1. clean cobalt (0001) surface, ordered monolayer of the phosphonic acid C12H27O3P (R-PO(OH)2 → RPO3* + H2, R = dodecyl), 4.76 molecules per nm², 1 per cell: optB88-vdW on rev-vdW-DF2 geometries (remark: not checked against measurements; uncertain by about 0.2 μB) FM slab spin moment difference, coated minus uncoated 0.6 μB per molecule